Computed values

| Compound | System | Functional | Remark | Number of contacts per unit area between film N and electrode W atoms [per nm²] | Minimum N(film)–W(electrode) interatomic distance d$_{min}$ [Å] | Mean interfacial bond length between film N and electrode W [Å] | Number of contacts per unit area between film O and electrode W atoms [per nm²] | Minimum O(film)–W(electrode) interatomic distance d$_{min}$ [Å] | Mean interfacial bond length between film O and electrode W [Å] |
|---|---|---|---|---|---|---|---|---|---|
| zero-bias MIM junction of FE ZrO$_{2}$(001) (Pca2_1) with W(110) on both sides | 8 cation planes thick, bcc W strained to fit the film, abrupt single-domain model, polarization counted from cubic fluorite, with 1/2 O removed and 1/2 N added for each outermost cation at its top interface, polarized away from the top interface, at the interface that the polarization points away from | r2SCAN+rVV10 | not checked against measurements | 11.3 | 2.01 | 2.12 | 8.8 | 2.06 | 2.14 |